Simulation summary

BaMgAsF (P4/nmm), temperature: 1450, phases: crystal by r2SCAN+rVV10 -> AIMD crystal volume at 1450 K 24.83 Å3/atom